Computed values

Compound; System; Theory; Remark; Zr 3d5/2 core-level binding energy (CLBE, from the surface's pre-adsorption vacuum level, aligned to one measured peak) [eV]
hydroxylated α-Al2O3(0001) termination with 15.3 μ-OH/nm²; "Zr atom (in ClZr; bonded to Cl, and to 3 O of the surface) of the adsorbed product of the step O-H* + (O)2ZrCl2* → (O)3ZrCl* + HCl (earlier: ZrCl4 binds at O-H and loses Cl as HCl, then the grafted group loses Cl as HCl to another O-H), coverage 0.73 × 10¹⁴ cm⁻²"; HSE06 ΔSCF on r²SCAN+rVV10 geometries; "its lab check passed, but had no case like this; its calibration, in a metal, may not carry over; the product may have lower forms; less sure for a transition metal in a compound"; 185.49
hydroxylated monoclinic ZrO2(-111), with 4.5 bridging OH per nm²; "surface Zr atom (bonded to 6 O, and to N of the adsorbate; 1.4 Å below the adsorbate-free surface's top heavy atom; one of 2 alike) beside intact adsorbed Zr(NEtMe)4, coverage 0.75 per nm²"; HSE06 ΔSCF on r²SCAN+rVV10 geometries; "its lab check passed, but had no case like this; its calibration, in a metal, may not carry over; a bond of the surface opens; less sure for a transition metal in a compound"; 186.05
amorphous InGaZnO4 with 6.9 OH groups/nm²; "Zr atom (in C4H12N2Zr; bonded to 2 N, and to 3 O of the surface) of the adsorbed product of the step O-H* + O-Zr(NMe2)3* → (O)2Zr(NMe2)2* + HNMe2 (earlier: Zr(NMe2)4 binds at O-H and loses NMe2 as HNMe2), coverage 0.86 × 10¹⁴ cm⁻²"; r²SCAN ΔSCF on r²SCAN+rVV10 geometries; "its lab check passed, but had no case like this; one small patch, and a learned potential made the glass; the surface is metastable, as it has a lower form; its calibration, in a metal, may not carry over; the product may have lower forms; less sure for a transition metal in a compound"; 185.33